Computed values

According to HSEsol, NbInO$_{4}$ (P2$_{1}$2$_{1}$2) has a calculated band gap of 3.7 eV.
At the r2SCAN meta-GGA level, NiPt$_{2}$MnFe$_{2}$ (P4mm) (remark: not the ground state) shows a net magnetization of 1.9 Bohr magnetons per atom.